First-principles data

Q: What does r²SCAN give for Si-polar (111) 3C-SiC with a 2:1 mixed monolayer of F and OH?
A: The ionisation potential is 7.22 eV.

Task: estimate the DFT-r2SCAN result for the (11-22) surface of Ti6N2H (space group P-31m).
Answer: surface energy 2.25 J/m²